Calculated properties

1. benzene adsorbed on α-cristobalite SiO2(101) with 2.4 OSiMe3 and 2.4 OH per nm², non-dissociative adsorption, θ = 0.61 nm⁻²: r2SCAN+rVV10 (remark: one of several forms of this termination) shortest nonbonded distance from adsorbate C to surface H 2.60 Å